monoclinic NpPdBaTe3 in P21/m, no. 11 / r2SCAN+rVV10 / formation energy with spin-orbit coupling: -1.288 eV/atom
Ti6Fe5Rh in Cmmm / r2SCAN + SOC / magnetic anisotropy constant: 0.025 MJ/m³ / magnetic anisotropy energy: 0.0051 meV per magnetic atom
In2Si2O7 in C2/m, Mg on In's site, in the growth that favours it most / r2SCAN with HSE06 band edges (remark: further charges may be stable) / formation energy with Fermi level in mid gap: 0.96 eV
tetragonal YSF, O_{F} defect, defect formation energy minimized over growth conditions / r2SCAN with HSE06 band edges / formation energy with Fermi level in mid gap: 0.44 eV
tetragonal In2Rh4CrMg in P4/mmm, no. 123 / r2SCAN + SOC / orbital moments (spins along c, Cr): 0.008 μB / orbital moments (spins along a, Cr): 0.006 μB
monoclinic AuLa3C in C2/m, no. 12 / DFT (r2SCAN) / field gradient Vzz (Au): -24.3 ×10²¹ V/m² / field gradient's asymmetry (Au): 0.23 / quadrupole coupling size (Au): 322 MHz / highest NQR line (Au): 162 MHz / field gradient's asymmetry (C): 0.07
triclinic In3Ba8 in P-1, no. 2 / DFT (r2SCAN) / Curie temperature: 78 K / mean field temperature: 89 K / Curie Weiss temperature: 88 K
orthorhombic Pt4IrFe5 in Pmmm, no. 47 / r2SCAN + SOC / magnetic anisotropy constant: 0.42 MJ/m³ / magnetic anisotropy energy: 0.073 meV per magnetic atom
orthorhombic Au2Ni2La5 in Cmce, no. 64 / DFT (r2SCAN) / field gradient Vzz (Au): -13.7 ×10²¹ V/m² / field gradient's asymmetry (Au): 0.80
P-43m Cu3TaSe4(110)/R-3c LaAlO3(10-14) / r2SCAN+rVV10 / work of separation: 0.77 J/m² / interface dipole: 1.67 eV
tetragonal Al4AuPt3Y2 in P-4m2, no. 115 / DFT (r2SCAN) / field gradient Vzz (Au): 2.86 ×10²¹ V/m² / field gradient's asymmetry (Au): 0.00 / quadrupole coupling size (Au): 37.8 MHz / highest NQR line (Au): 18.9 MHz
tetragonal Bi3In12Mg in P4/mmm, no. 123 / DFT (r2SCAN) / energy above hull: 95 meV/atom
tetragonal AuCoCaP in P4/nmm, no. 129 / DFT (r2SCAN) / field gradient Vzz (P): 0.25 ×10²¹ V/m²
HgGa4As4S in R3m, holes / HSE06 + SOC / highest power factor over relaxation time (600 K): 20 ×10¹⁰ W/(m K² s) / highest power factor over relaxation time (900 K): 40 ×10¹⁰ W/(m K² s)
tetragonal ZnPt6Cr in P4/mmm, no. 123 / DFT (r2SCAN) / field gradient Vzz (Cr): 1.00 ×10²¹ V/m² / quadrupole coupling size (Cr): 3.64 MHz / highest NQR line (Cr): 1.82 MHz
Sr2IrCuN in P4/mmm, 193Ir Mössbauer spectrum / DFT (r2SCAN) / quadrupole splitting (Ir): -8.61 mm/s / field gradient Vzz (Ir): -55.8 ×10²¹ V/m² / field gradient's asymmetry (Ir): 0.00
zinc-blende GaSb, Be_{Ga}–Va_{Ga} complex / hybrid DFT (HSE06) (remark: Be_Ga–v_Ga can rearrange into a lower defect) / binding energy (positive if they attract) (Be_Ga(-1) + v_Ga(-1) + h⁺ → Be_Ga–v_Ga(-1)): -0.08 eV
orthorhombic Hf2CuLaN4 in Cmcm, no. 63, vanadium atom occupying a Hf lattice site / DD-RSH-CAM / transition level above valence band (+1/0): 0.05 eV / transition level below conduction band (+1/0): 0.97 eV
monoclinic Au2RbF7 in C2/c, no. 15, Au-197 Mossbauer data / DFT (r2SCAN) / quadrupole splitting (Au): -2.78 mm/s / field gradient Vzz (Au): -24.3 ×10²¹ V/m² / field gradient's asymmetry (Au): 0.70
AgAuTa2S4 in P-3m1 / DFT (r2SCAN) / field gradient Vzz (Au): -38.9 ×10²¹ V/m² / field gradient's asymmetry (Au): 0.00 / quadrupole coupling size (Au): 515 MHz / highest NQR line (Au): 258 MHz
triclinic WBi14O24 in P1, no. 1 / DFT (r2SCAN) / hole Frohlich coupling: 5.90
triclinic BaCoS2O8 in P-1, no. 2, at T = 300 K / r2SCAN+U / frequency below which heat is carried in 100 nm grains (50%): 82 cm-1
rhombohedral NiPSe3 in R-3, no. 148 / DFT (r2SCAN) / magnon bandwidth: 69 meV / slowest magnon speed: 6.9 km/s
wurtzite InN in P63mc, S on N's site, in equilibrium with the phases into which the crystal would decompose / r2SCAN with HSE06 band edges (remark: further charges may be stable; Its formation energy is below zero at every Fermi level, so either the crystal takes up this defect in bulk, or a competing phase that would limit it isn't listed) / formation energy with Fermi level at valence band top (charge +1): -0.98 eV / formation energy with Fermi level at valence band top (charge 0): -0.31 eV
RbHgAuSe2 in P2/c, 197Au Mössbauer spectrum / r2SCAN+rVV10 / quadrupole splitting (Au): -5.32 mm/s / field gradient Vzz (Au): -49.7 ×10²¹ V/m² / field gradient's asymmetry (Au): 0.22
trigonal ordered AgIn0.5Ga0.5O2 in P-3m1, no. 164 / HSE06 + SOC / undoped Seebeck coefficient (900 K): -587 μV/K
orthorhombic Au2AgCa3 in Cmmm, no. 65, Au-197 Mossbauer data / DFT (r2SCAN) / quadrupole splitting (Au): -0.16 mm/s / field gradient Vzz (Au): -1.52 ×10²¹ V/m² / field gradient's asymmetry (Au): 0.33
MnFe2AuN in P4/mmm / r2SCAN + SOC / orbital moments (spins along c, Mn): 0.005 μB / orbital moments (spins along c, Fe): 0.063 μB / orbital moments (spins along c, Au): 0.056 μB / orbital moments (spins along a, Mn): 0.010 μB / orbital moments (spins along a, Fe): 0.054 μB / orbital moments (spins along a, Au): 0.057 μB
Y4AuC2S in P-6m2, 197Au Mössbauer spectrum / DFT (r2SCAN) / quadrupole splitting (Au): 3.43 mm/s / field gradient Vzz (Au): 32.4 ×10²¹ V/m² / field gradient's asymmetry (Au): 0.00
orthorhombic RuBaOF4 in Pbcm, no. 57 / DFT (r2SCAN) / rms displacement at 298 K (Ba, a): 0.105 Å / rms displacement at 298 K (Ba, b): 0.094 Å / rms displacement at 298 K (Ba, c): 0.098 Å / rms displacement at 298 K (Ru, a): 0.088 Å / rms displacement at 298 K (Ru, b): 0.072 Å / rms displacement at 298 K (Ru, c): 0.069 Å
monoclinic ordered LaGa0.5Al0.5 in P21/m, no. 11 / DFT (r2SCAN) / quadrupole coupling size (Al): 3.05 MHz / highest NQR line (Al): 0.856 MHz
Cu2MoSe4 in P-42m, Sm on Cu's site / DD-RSH-CAM (remark: further charges may be stable; 4f levels left out) / transition level above valence band (+1/0): 1.26 eV / transition level below conduction band (+1/0): 0.36 eV